| Formula | System | Functional | Interlayer binding energy of the bilayer [J/m2] |
|---|---|---|---|
| BiSbSe3 | 2D sheet, 2L, parallel, top-layer Se over bottom-layer Sb | PET-OMat-S+D3(BJ) (machine-learned potential) | 0.344 |
| carbon | 2D sheet, bilayer, 0° twist, C atop C | DFT (LDA) | 0.087 |
| tin diselenide | 2D sheet, bilayer, 0° twist, Se atop Se | r2SCAN+D3(BJ) | 0.171 |
| SbGaSe2S | sheet, two layers, parallel, Se over Se | PBE+D3(BJ) | 0.357 |
| GaCBr | sheet, two layers, parallel, Br over Ga | PBE+D3(BJ) | 0.292 |
| MoS2 | sheet, two layers, turned 180°, S over a hollow | SevenNet-0+D3(BJ) (machine-learned potential) | 0.531 |
| indium monotelluride | 2D sheet, bilayer, 0° twist, Te atop Te | PET-OMat-S+D3(BJ) (machine-learned potential) | 0.173 |
| bismuth selenide | 2D sheet, two monolayers stacked with a 180° twist, selenium above selenium | SevenNet-l3i5+D3(BJ) (machine-learned potential) | 0.203 |
| InGaSSe | 2D sheet, 2L, parallel, top-layer Se over bottom-layer S | r2SCAN+D3(BJ) | 0.158 |
| Sb2SSeTe | 2D sheet, 2L, parallel, top-layer Te over bottom-layer S | PBE+D3(BJ) | 0.235 |
| cadmium fluoride | 2D sheet, 2L, parallel, top-layer F over bottom-layer Cd | DFT (LDA) | 0.748 |
| ScBiSe2Te | 2D sheet, untwisted bilayer, Te over deeper-lying Se | PBE+D3(BJ) | 0.408 |